Simulation summary

With r2SCAN+rVV10, we obtain for rhombohedral potassium copper arsenide K₃Cu₃As₂ (R-3m) a modulus of rigidity of 14 GPa and an elastic modulus (E) of 37 GPa.

With DFT (r2SCAN), we obtain for orthorhombic Re-Rh-Ir compound Re₂Rh₂Ir (Cmcm) a modulus of rigidity of 190 GPa and an elastic modulus (E) of 485 GPa.

Calculations on corundum (alumina) with DFT (PBE) yield a modulus of rigidity of 146 GPa and an elastic modulus (E) of 361 GPa. Experimentally, it has a shear modulus of 163 GPa (corundum, polycrystal, 298 K) and a Young's modulus of 400 GPa (corundum).

With DFT (r2SCAN), we obtain for tetragonal ThCl₂F₂ (I4₁/amd) a modulus of rigidity of 29 GPa and an elastic modulus (E) of 77 GPa.

Calculations on orthorhombic sodium hydroxide (Cmcm) with DFT (r2SCAN) yield a modulus of rigidity of 27.7 GPa and an elastic modulus (E) of 68.5 GPa.

With r2SCAN+rVV10, we obtain for poitevinite (CuSO₄·H₂O) a modulus of rigidity of 27 GPa and an elastic modulus (E) of 70 GPa.

Calculations on hexagonal Hf-Ni-Cu-Ga compound Hf₃NiCu₂Ga₃ (P-62m) with DFT (r2SCAN) yield a modulus of rigidity of 86 GPa and an elastic modulus (E) of 218 GPa.

With r2SCAN+rVV10, we obtain for tetragonal cadmium arsenide (I-42d) a modulus of rigidity of 20 GPa and an elastic modulus (E) of 53 GPa. Experiment gives Cd3As2 (I41/acd) a Young's modulus of 43.6 GPa (polycrystal, ultrasonic wave velocities).